Ru [P63/mmc], B-O pair (interstitial B and interstitial O), 96-site supercell, 4.14 Å apart, sharing no host neighbours, B beside 6 Ru, O beside 4 Ru; r2SCAN (remark: not checked against measurements; may not be converged with the cell's size); Eb (positive if bound) 0.048 eV